DFT results

When an inhibitor layer of acetone (bound by acetone → C3H5O* + ½ H2) on clean tungsten (110) surface (1.48 nm² surface unit cell) is calculated with rev-vdW-DF2//r2SCAN+rVV10 (remark: r2SCAN+rVV10 missed its lab check on layers' densities and losses), the reaction energy per added molecule (from 0 to 0.7 per nm²) is -1.84 eV, the reaction energy per added molecule (from 0.7 to 1.3 per nm²) is -1.85 eV, the reaction energy per added molecule (from 1.3 to 2 per nm²) is -1.95 eV, the reaction energy per added molecule (from 2 to 2.7 per nm²) is -2.10 eV, the reaction energy per added molecule (from 2.7 to 4 per nm²) is -1.03 eV and the reaction energy per added molecule (from 4 to 4.7 per nm²) is -0.72 eV.

We ran ωB97M-V//PBE0-D3(BJ) on the gas-phase reaction Mg(iBu)Cl → MgCl + iBu (remark: not checked against measurements) and found that its bond dissociation enthalpy at 298 K is 259.2 kJ/mol, its Gibbs energy of reaction at 298 K and 1 bar is 210 kJ/mol, its Gibbs energy of reaction at 500 K and 1 bar is 175 kJ/mol and its Gibbs energy of reaction at 700 K and 1 bar is 140 kJ/mol.